DFT results

| Formula | Case | Method | Remark | Vertical CTL (0 → +1) referenced to the VBM of a-Al2O3 [eV] | Structural relaxation energy after vertical charging, q = 0 to q = +1 [eV] | Total mass-weighted displacement, +1/0 [amu^½ Å] |
|---|---|---|---|---|---|---|
| an O vacancy near the interface of amorphous Al2O3 on amorphous SiO2 | 0.5 Å into the amorphous Al2O3 from interface 2, at a site bonded to 3 Al | DFT-HSE06 | one site in one model; a metastable level; includes a wider rearrangement of the stack; not converged with the cell's size; this method missed its lab check; includes rebonding | 0.58 | 2.33 | 18.1 |